Computed values

Compound	Symmetry	Method	Result
monoclinic Ba<sub>2</sub>GeBr<sub>6</sub>	P2<sub>1</sub>/c, No. 14	r2SCAN+rVV10	calculated least direct gap 3.36 eV
Na2PuSnCl8	P2/m	r2SCAN+U	net moment 0.0 μB per atom
BaCeV2O8	P-3m1	DFT-r2SCAN	electron density of states mass 46 m_e; effective density of conduction states at 300 K 7.9e+21 per cm³; distance to the next conduction band 0.11 eV; hole mass 2.2 m_e; hole density of states mass 3.7 m_e; effective density of valence states at 300 K 1.8e+20 per cm³
tetragonal Mo<sub>9</sub>NiSi<sub>6</sub>	I-42m, No. 121	DFT-r2SCAN	interband ε2 (3 eV) 17; interband ε2 (5 eV) 12
triclinic C<sub>11</sub>H<sub>9</sub>CuIN<sub>3</sub>O	P-1, No. 2	r2SCAN+rVV10	mean electron mass 4.50 electron masses
orthorhombic VW<sub>2</sub>Si<sub>6</sub>	C222, No. 21	DFT-r2SCAN	mean Bader charge (V) 0.91 e; mean Bader charge (W) 0.14 e; mean Bader charge (Si) -0.20 e
orthorhombic rubidium germanium triiodide	P2<sub>1</sub>2<sub>1</sub>2<sub>1</sub>, No. 19	r2SCAN with spin–orbit coupling	r2SCAN gap with the coupling 2.27 eV
monoclinic CrTa<sub>2</sub>O<sub>5</sub>N	C2/m, No. 12	r2SCAN+U	energy above hull 53 meV/atom; density 8.33 g/cm³; formation energy with spin-orbit coupling -2.603 eV/atom